First-principles data

hexafluoroacetylacetone (enol) adsorbed on TiN(111), with a full layer of O in the places of the next N, coverage 1.08 per nm², intact | r2SCAN+rVV10 (remark: an idealized termination; a bond of the surface opens) | minimum C-Ti distance between adsorbate C and surface Ti: 2.12 angstrom | minimum O-Ti distance between adsorbate O and surface Ti: 1.88 angstrom | maximum change in C–O bond length upon adsorption: 0.138 angstrom | largest change in C–C bond distance upon adsorption: -0.045 angstrom | maximum change in O–H bond length upon adsorption: -0.033 angstrom
thiophene adsorbed on bare C54-TiSi2(001), coverage 0.64 per nm², intact | r2SCAN+rVV10 (remark: the thin slab distorts; the surface is metastable, as it has a lower form) | minimum C-Ti distance between adsorbate C and surface Ti: 2.66 angstrom | minimum S-Ti distance between adsorbate S and surface Ti: 2.65 angstrom | minimum C-Si distance between adsorbate C and surface Si: 1.95 angstrom | maximum change in S–C bond length upon adsorption: 0.133 angstrom | largest change in C–C bond distance upon adsorption: 0.125 angstrom | maximum change in C–H bond length upon adsorption: 0.014 angstrom